First-principles data

otherwise H-saturated Si(001)(2×1), reaction Cl* + H* → HCl(g) (recombinative desorption) with one atom from each of two neighbouring top atoms that aren't dimerised (GeH-Cl and GeH-H), surface cell area 2.36 nm² / transition-state theory on r²SCAN+rVV10 (remark: this method missed its lab check on barriers; a higher saddle may lie on the way; a lower path may exist; the surface rearranged as it relaxed) / decadic logarithm of the kinetic constant for passing over the barrier, k in s⁻¹, at 400 °C: 0.7 / decadic logarithm of the kinetic constant for passing over the barrier, k in s⁻¹, at 600 °C: 3.5 / decadic logarithm of the kinetic constant for passing over the barrier, k in s⁻¹, at 800 °C: 5.3 / decadic logarithm of the kinetic constant for passing over the barrier, k in s⁻¹, at 1000 °C: 6.5
hydroxylated α-cristobalite SiO2(101) with 4.9 single silanols per nm², reaction O-SiH2(NHtBu)* + NH3 → O-SiH2(NH2)* + tBuNH2 (co-reactant's ligand exchange; following O-H* + SiH2(NHtBu)2 → O-SiH2(NHtBu)* + tBuNH2; the grafted Si is bonded to one O of the surface), surface cell area 1.63 nm² / transition-state theory on ωB97M-V//r²SCAN+rVV10 with a CCSD(T) cluster correction (remark: r2SCAN+rVV10 missed its lab check on barriers; a higher saddle may lie on the way; a lower path may exist; the products lie above the transition state) / log10 of the rate coefficient in s⁻¹ for crossing the barrier out of the adsorbed state at 300 °C: 3.2 / log10 of the rate coefficient in s⁻¹ for crossing the barrier out of the adsorbed state at 400 °C: 4.4
otherwise H-covered Si(001)-2×1, reaction GeCl4(g) → GeCl3* + Cl* (dissociative adsorption) at neighbouring atoms of two dimers in one row (bare Ge and bare Ge), 2.36 nm² cell / transition-state theory on r²SCAN+rVV10 (remark: this method missed its lab check on barriers; a lower path may exist) / log10 of the rate coefficient in s⁻¹ for crossing the barrier out of the adsorbed state at 800 °C: 11.6 / log10 of the rate coefficient in s⁻¹ for crossing the barrier out of the adsorbed state at 1000 °C: 11.8
β-Si3N4 (0001) surface with NH2 and NH densities of 6.0 and 6.0 nm⁻², respectively, reaction N-GaMe2* + NH3 → N-GaMe(NH2)* + CH4 (co-reactant's ligand exchange; following N-H* + GaMe3 → N-GaMe2* + CH4; the grafted Ga is bonded to one N and one NH2 of the surface), surface cell area 1.50 nm² / transition-state theory on HSE06-D3(BJ)//r²SCAN+rVV10 (remark: r2SCAN+rVV10 missed its lab check on barriers) / log10 of the rate coefficient in s⁻¹ for crossing the barrier out of the adsorbed state at 300 °C: 0.4 / log10 of the rate coefficient in s⁻¹ for crossing the barrier out of the adsorbed state at 400 °C: 2.4